formula & case & method & remark & result \\
\hline
Cl-terminated Si(001)-(2×1) under +1.5% biaxial strain & reaction SiCl2(g) + Cl* → SiCl3* (insertion in a surface bond) at a surface Si atom, cell cross-section 2.44 nm² parallel to the surface & ωB97M-V//r²SCAN+rVV10 & not checked against measurements & E$_{ads}$ of the unreacted molecule (negative = bound) -0.31 eV; reaction energy ΔE, separated reactants → product -1.59 eV \\
α-cristobalite SiO$_2$(101) at a single-silanol coverage of 4.9 groups/nm² & etch step (*CH2)(*O)2SiF + HCl(g) → (*CH2)(*O)SiClF + *OH (HCl breaking the Si-O back bond; CH2 in place of one of the site's O neighbours), computational cell spanning 1.63 nm² in the surface plane & HSE06-D3(BJ)//r²SCAN+rVV10 & not checked against measurements & adsorption energy ΔE$_{ads}$ of the unreacted species (more negative = more strongly bound) -0.38 eV; ΔE (separated reactants → product) 0.78 eV; reaction energy E$_{rxn}$ of product formation at the best site located, referenced to infinitely separated reactants 0.13 eV \\